At the r2SCAN level, AgAu4In [C2/m] shows a R at λ = 450 nm of 58 %, a R at λ = 550 nm of 72 %, a R at λ = 633 nm of 80 % and a R at λ = 650 nm of 81 %.

According to r2SCAN, Mg4AuGa [#123] has a width of the energy range where the principal components of Re ε differ in sign of 0.00 eV and a mean ε2 over 800–2500 nm (interband only, no Drude term) of 41.